Calculated properties

* hexagonal InSc$_4$SiN$_2$ (P$\bar{6}$m2, hexagonal): r²SCAN mean atoms-in-molecules (AIM) charge on Sc 1.62 e, mean atoms-in-molecules (AIM) charge on In -1.15 e, mean atoms-in-molecules (AIM) charge on Si -1.32 e, mean atoms-in-molecules (AIM) charge on N -2.00 e
* Rb4LaU3Te8 (R-3m): r²SCAN+rVV10 in-plane (ab) electron effective mass 0.40 m_0, electron m* (∥ c) 0.81 m_0
* Ti4CuC3 (P63/mmc): r²SCAN atomic volume 11.5 Å^3/atom
* K3Na3PuI8 (R-3m): r²SCAN+U Na quadrupolar coupling constant C$_Q$ (absolute value) 0.145 MHz, position of the highest-frequency peak in the sodium NQR spectrum 0.074 MHz
* tetragonal RuNb$_2$Ta (P4/mmm, tetragonal): r²SCAN volume-normalized absorption cross section of a small nanosphere in water (400–700 nm) 11 μm²/μm³, volume-normalized absorption cross section of a small nanosphere in water (700–1350 nm) 3.5 μm²/μm³
* hexagonal GaCuMg (P$\bar{6}$2m, hexagonal): r²SCAN lightness in the CIE L*a*b* color space 86, redness (a*) -2, b* coordinate in CIELAB colour space -5, C*$_{ab}$ 6
* Sc4Co2NiGa (R-3m): r²SCAN per-atom electron population of the occupied Sc(3d) states 1.9, occupied Sc 3d band centre relative to E$_F$ -1.85 eV, per-atom electron population of the occupied Co(3d) states 7.8, occupied Co 3d band centre relative to E$_F$ -2.05 eV, per-atom electron population of the occupied Ni(3d) states 8.8, occupied Ni 3d band centre relative to E$_F$ -2.34 eV
* monoclinic NpRbCsS$_3$ (C2/c, monoclinic): HSE calculated electronic band gap 2.18 eV
* orthorhombic ordered Hf$_{0.5}$Zr$_{0.5}$O$_2$ (Cmmm, orthorhombic): r²SCAN+SOC r2SCAN band gap with spin-orbit coupling 4.20 eV
* orthorhombic PdNi$_3$Y$_4$ (Pmm2, orthorhombic): r²SCAN real permittivity ε′ at 633 nm -2.7, optical dielectric constant (imaginary part, 633 nm) 18
* trigonal HfFe$_2$Sr$_3$O$_9$ (P$\bar{3}$m1, trigonal): r²SCAN+U atomic volume 12.2 Å^3/atom
* orthorhombic Sn$_4$Mg$_3$Ca$_2$ (Cmce, orthorhombic): r²SCAN per-atom electron population of the occupied Sn(5s) states 1.7, occupied Sn 5s band centre relative to E$_F$ -7.10 eV, per-atom electron population of the occupied Sn(5p) states 3.6, occupied Sn 5p band centre relative to E$_F$ -2.09 eV
* rhombohedral AlAg$_2$CuY$_4$ (R$\bar{3}$m, rhombohedral): r²SCAN first-neighbor distance r(Y–Cu) 2.99 Å, first-neighbor distance r(Y–Ag) 3.04 Å, first-neighbor distance r(Y–Al) 3.15 Å
* RbTiVBr6 (C2/c): r²SCAN+U+rVV10 formation enthalpy -1.47 eV per atom
* orthorhombic PbNiY (Pnma, orthorhombic): r²SCAN lightness in the CIE L*a*b* color space 72, redness (a*) 1, b* coordinate in CIELAB colour space 1, C*$_{ab}$ 2
* Na4GeO4 (P-1): r²SCAN conduction-band density-of-states effective mass 0.43 m_0, effective density of states at the conduction band edge at 300 K 7e+18 per cm³, energy separation to the next conduction band 2.16 eV, effective mass of holes 17 m_0, m*$_{DOS}$,h 20 m_0, effective density of states at the valence band edge at 300 K 2.2e+21 per cm³
* C8H5FeNO2S (P21/m): r²SCAN+rVV10 C$_{44}$ 5.7 GPa, C$_{55}$ 6.2 GPa, C$_{66}$ 3.7 GPa, C$_{15}$ 2.3 GPa, C$_{25}$ -1.4 GPa, C$_{35}$ 1.3 GPa
* orthorhombic RuNiLa (Imma, orthorhombic): r²SCAN shortest Ru–Ru distance 2.54 Å, shortest Ni–Ni distance 2.66 Å, first-neighbor distance r(La–Ni) 3.02 Å
* monoclinic ThTl$_2$Li$_2$S$_4$ (C2/m, monoclinic): r²SCAN formation enthalpy -1.41 eV per atom
* orthorhombic Ru$_3$MoV$_4$ (Pmmm, orthorhombic): r²SCAN mean imaginary part of the interband dielectric function from 800 to 2500 nm 47
* ZrIr3Si2 (C2/m): r²SCAN atomic volume 15.4 Å^3/atom
* monoclinic V$_2$NpKO$_8$ (C2/m, monoclinic): r²SCAN formation enthalpy -2.74 eV per atom
* trigonal Pt$_2$Rh$_7$ (P$\bar{3}$1m, trigonal): r²SCAN C$_{11}$ 495 GPa, C$_{12}$ 185 GPa, C$_{13}$ 164 GPa, C$_{33}$ 511 GPa, C$_{44}$ 131 GPa, C$_{15}$ 29.9 GPa
* rhombohedral Ni$_2$Fe$_3$WP$_6$O$_{24}$ (R3, rhombohedral): r²SCAN+U unsigned on-site spin magnetic moment (Ni, w/ SOC) 1.76 μB, unsigned on-site spin magnetic moment (Fe, w/ SOC) 4.01 μB, unsigned on-site spin magnetic moment (W, w/ SOC) 0.42 μB